Calculated properties

According to DFT (r2SCAN), intermetallic SrCu₂Ga (space group R-3m) has a spin polarisation of the current, negative for the minority spin of 0.00 %, a lowest plasma frequency of any direction of 2.39 eV, a highest plasma frequency of any direction of 6.87 eV, a resistivity times mean free path of 12.6 10⁻¹⁶ Ω m², a resistivity times mean free path, along the best axis of 9.2 10⁻¹⁶ Ω m² and a resistivity times mean free path, along the worst axis of 47.3 10⁻¹⁶ Ω m².